Sc3BiN (space group Pm-3m)
functional: PET-OMat-S (machine-learned potential)
shear modulus (Hill average): 36.15 GPa
Young's modulus (Hill average): 95.89 GPa
elastic constant C11: 134.2 GPa
elastic constant C12: 70.88 GPa
elastic constant C44: 39.47 GPa
Poisson's ratio (Hill average): 0.326

rhombohedral Y6MoO12 (space group R-3)
functional: MACE-MPA-0+D3(BJ) (machine-learned potential)
shear modulus (Hill average): 63.84 GPa
Young's modulus (Hill average): 166.7 GPa
elastic constant C11: 221.9 GPa
elastic constant C12: 113.5 GPa
elastic constant C13: 89.55 GPa
elastic constant C33: 255.6 GPa

orthorhombic Hf3Ni (space group Cmcm)
functional: PET-OMat-S (machine-learned potential)
shear modulus (Hill average): 32.08 GPa
Young's modulus (Hill average): 88.04 GPa
Poisson's ratio (Hill average): 0.372
longitudinal speed of sound in a polycrystal: 3.507 km/s
transverse speed of sound in a polycrystal: 1.582 km/s
elastic Debye temperature: 198.2 K

FrKNaBi (space group P-3m1)
functional: PET-MAD-S 1.6 (machine-learned potential)
shear modulus (Hill average): 8.61 GPa
Young's modulus (Hill average): 20.31 GPa
elastic constant C11: 24.73 GPa
elastic constant C12: 6.43 GPa
elastic constant C13: 1.61 GPa
elastic constant C33: 26.23 GPa

monoclinic IrGe2 (space group C2/m)
functional: MACE-MPA-0 (machine-learned potential)
shear modulus (Hill average): 60.19 GPa
Young's modulus (Hill average): 159.4 GPa
Poisson's ratio (Hill average): 0.324
longitudinal speed of sound in a polycrystal: 4.577 km/s
transverse speed of sound in a polycrystal: 2.334 km/s
elastic Debye temperature: 303.4 K

monoclinic Mo4CrW5Co2 (space group C2/m), lattice parameters set to Mo4Mn5CrCo2 values
functional: PET-OMat-S (machine-learned potential)
shear modulus (Hill average): 159.9 GPa
Young's modulus (Hill average): 440.8 GPa
Poisson's ratio (Hill average): 0.379
longitudinal speed of sound in a polycrystal: 7.029 km/s
transverse speed of sound in a polycrystal: 3.107 km/s
elastic Debye temperature: 452.2 K

Hf2MnTe4 (space group C2/m)
functional: SevenNet-l3i5 (machine-learned potential)
shear modulus (Hill average): 22.66 GPa
Young's modulus (Hill average): 57.79 GPa
Poisson's ratio (Hill average): 0.275
longitudinal speed of sound in a polycrystal: 2.989 km/s
transverse speed of sound in a polycrystal: 1.664 km/s
elastic Debye temperature: 184.5 K

monoclinic Ag7Al3 (space group C2/m)
functional: EAM (force field)
shear modulus (Hill average): 30.84 GPa
Young's modulus (Hill average): 83.85 GPa
Poisson's ratio (Hill average): 0.359
longitudinal speed of sound in a polycrystal: 4.126 km/s
transverse speed of sound in a polycrystal: 1.933 km/s
elastic Debye temperature: 252.8 K

monoclinic ordered SrPb2I5.5Br0.5 (space group Pm)
functional: r2SCAN+rVV10
shear modulus (Hill average): 6.65 GPa
Young's modulus (Hill average): 17.12 GPa
Poisson's ratio (Hill average): 0.288

rhombohedral ZnGa2GeO6 (space group R3)
functional: SevenNet-l3i5+D3(BJ) (machine-learned potential)
shear modulus (Hill average): 74.38 GPa
Young's modulus (Hill average): 198.1 GPa
elastic constant C11: 336.8 GPa
elastic constant C12: 168.1 GPa
elastic constant C13: 113.7 GPa
elastic constant C33: 307.8 GPa

hexagonal Mo4GaSiC2 (space group P-6m2)
functional: PET-MAD-S 1.6 (machine-learned potential)
shear modulus (Hill average): 77.41 GPa
Young's modulus (Hill average): 204.5 GPa
elastic constant C11: 268.4 GPa
elastic constant C12: 112.2 GPa
elastic constant C13: 174.6 GPa
elastic constant C33: 273.0 GPa

rhombohedral ordered Ga0.6Al0.4P0.8As0.2 (space group R3m)
functional: SevenNet-0 (machine-learned potential)
shear modulus (Hill average): 30.35 GPa
Young's modulus (Hill average): 80.24 GPa
elastic constant C11: 118.4 GPa
elastic constant C12: 54.89 GPa
elastic constant C13: 50.17 GPa
elastic constant C33: 128.5 GPa

trigonal zinc hexafluorozirconate (space group P-31c)
functional: SevenNet-0 (machine-learned potential)
shear modulus (Hill average): 25.16 GPa
Young's modulus (Hill average): 57.33 GPa
elastic constant C11: 46.37 GPa
elastic constant C12: 6.41 GPa
elastic constant C13: 16.66 GPa
elastic constant C33: 78.96 GPa

rhombohedral Hg2Zn5S7 (space group R3m)
functional: DFT (PBEsol)
shear modulus (Hill average): 26.58 GPa
Young's modulus (Hill average): 70.90 GPa
elastic constant C11: 103.3 GPa
elastic constant C12: 52.64 GPa
elastic constant C13: 48.30 GPa

monoclinic Ag8Al (space group C2/m)
functional: EAM (force field)
shear modulus (Hill average): 29.81 GPa
Young's modulus (Hill average): 81.34 GPa
Poisson's ratio (Hill average): 0.364
longitudinal speed of sound in a polycrystal: 3.802 km/s
transverse speed of sound in a polycrystal: 1.756 km/s
elastic Debye temperature: 229.1 K

monoclinic Ag2CuIn4 (space group C2/m)
functional: PET-OMat-S (machine-learned potential)
shear modulus (Hill average): 11.94 GPa
Young's modulus (Hill average): 33.33 GPa
Poisson's ratio (Hill average): 0.395
longitudinal speed of sound in a polycrystal: 2.952 km/s
transverse speed of sound in a polycrystal: 1.228 km/s
elastic Debye temperature: 147.3 K

trigonal LaSiNbO6 (space group P-31c)
functional: DFT (PBEsol)
shear modulus (Hill average): 61.34 GPa
Young's modulus (Hill average): 163.3 GPa
elastic constant C11: 302.0 GPa
elastic constant C12: 148.2 GPa
elastic constant C13: 102.7 GPa

tetragonal Ti2MoNi (space group P4/mmm)
functional: EAM (force field)
shear modulus (Hill average): 59.97 GPa
Young's modulus (Hill average): 157.4 GPa
elastic constant C11: 199.7 GPa
elastic constant C12: 112.6 GPa
elastic constant C13: 117.7 GPa
elastic constant C33: 165.0 GPa

CdHgZn2S4 (space group P1)
functional: PET-OMat-S (machine-learned potential)
shear modulus (Hill average): 23.66 GPa
Young's modulus (Hill average): 62.58 GPa
highest zone-centre vibration of the computed cell: 305.4 cm⁻¹
energy relative to the I-4 order: 12.29 meV/atom
Poisson's ratio (Hill average): 0.322
longitudinal speed of sound in a polycrystal: 4.197 km/s

rhombohedral SrIn2SnO6 (space group R-3)
functional: SevenNet-l3i5 (machine-learned potential)
shear modulus (Hill average): 40.86 GPa
Young's modulus (Hill average): 104.9 GPa
elastic constant C11: 199.6 GPa
elastic constant C12: 77.88 GPa
elastic constant C13: 33.50 GPa
elastic constant C33: 98.98 GPa

tetragonal WIr2Co (space group I4/mmm)
functional: MACE-MPA-0 (machine-learned potential)
shear modulus (Hill average): 180.9 GPa
Young's modulus (Hill average): 457.5 GPa
energy relative to the Cmcm structure: 46.09 meV/atom
Poisson's ratio (Hill average): 0.264
longitudinal speed of sound in a polycrystal: 5.506 km/s
transverse speed of sound in a polycrystal: 3.116 km/s

C6Al2Cl10N2Te4 (space group P-1)
functional: PET-MAD-S 1.6+D3(BJ) (machine-learned potential)
shear modulus (Hill average): 4.22 GPa
Young's modulus (Hill average): 11.21 GPa
Poisson's ratio (Hill average): 0.329

tetragonal Hf2Ti2IrCu (space group P4/mmm)
functional: PET-MAD-S 1.6 (machine-learned potential)
shear modulus (Hill average): 63.42 GPa
Young's modulus (Hill average): 165.4 GPa
elastic constant C11: 208.3 GPa
elastic constant C12: 110.6 GPa
elastic constant C13: 113.0 GPa
elastic constant C33: 179.0 GPa

trigonal Fe3Al2Si (space group P-3m1)
functional: SevenNet-l3i5 (machine-learned potential)
shear modulus (Hill average): 111.2 GPa
Young's modulus (Hill average): 287.4 GPa
elastic constant C11: 406.2 GPa
elastic constant C12: 156.8 GPa
elastic constant C13: 132.7 GPa
elastic constant C33: 417.8 GPa

Ga4AlAsBi4 (space group Imm2)
functional: PET-OMat-S (machine-learned potential)
shear modulus (Hill average): 22.45 GPa
Young's modulus (Hill average): 56.28 GPa
Poisson's ratio (Hill average): 0.254
longitudinal speed of sound in a polycrystal: 3.263 km/s
transverse speed of sound in a polycrystal: 1.875 km/s
elastic Debye temperature: 196.0 K

tetragonal CrPt5 (space group P4/mmm)
functional: MACE-MPA-0 (machine-learned potential)
shear modulus (Hill average): 70.15 GPa
Young's modulus (Hill average): 191.2 GPa
elastic constant C11: 351.8 GPa
elastic constant C12: 142.4 GPa
elastic constant C13: 197.4 GPa
elastic constant C33: 318.0 GPa

orthorhombic TaCu2 (space group Immm)
functional: PET-OMat-S (machine-learned potential)
remark: doubtful: it relaxed to a cell whose proportions differ from the given one's by over 8%
shear modulus (Hill average): 51.74 GPa
Young's modulus (Hill average): 140.5 GPa
Poisson's ratio (Hill average): 0.358
longitudinal speed of sound in a polycrystal: 4.380 km/s
transverse speed of sound in a polycrystal: 2.061 km/s
elastic Debye temperature: 286.6 K

tetragonal ordered LiMg0.5Cd0.5Bi (space group P-4m2)
functional: MACE-MPA-0+D3(BJ) (machine-learned potential)
shear modulus (Hill average): 9.20 GPa
Young's modulus (Hill average): 25.34 GPa
elastic constant C11: 47.85 GPa
elastic constant C12: 27.55 GPa
elastic constant C13: 28.58 GPa
elastic constant C33: 44.85 GPa

V4CuTe8 (space group F-43m)
functional: PET-OMat-S (machine-learned potential)
shear modulus (Hill average): 27.25 GPa
Young's modulus (Hill average): 67.75 GPa
elastic constant C11: 82.28 GPa
elastic constant C12: 24.87 GPa
elastic constant C44: 26.31 GPa
Poisson's ratio (Hill average): 0.243

BaGe2 (space group I4/mmm)
functional: MACE-MPA-0 (machine-learned potential)
shear modulus (Hill average): 13.57 GPa
Young's modulus (Hill average): 37.11 GPa
energy relative to the I41/amd structure: 220.2 meV/atom
Poisson's ratio (Hill average): 0.367
longitudinal speed of sound in a polycrystal: 3.300 km/s
transverse speed of sound in a polycrystal: 1.511 km/s

FePt3Ni3 (space group R3m)
functional: PET-OMat-S (machine-learned potential)
shear modulus (Hill average): 81.28 GPa
Young's modulus (Hill average): 215.7 GPa
elastic constant C11: 348.8 GPa
elastic constant C12: 155.9 GPa
elastic constant C13: 133.3 GPa
elastic constant C33: 331.5 GPa

Mn2Fe5Zn (space group I4/mmm)
functional: MACE-MPA-0 (machine-learned potential)
shear modulus (Hill average): 68.43 GPa
Young's modulus (Hill average): 177.1 GPa
elastic constant C11: 180.9 GPa
elastic constant C12: 115.4 GPa
elastic constant C13: 126.4 GPa
elastic constant C33: 197.2 GPa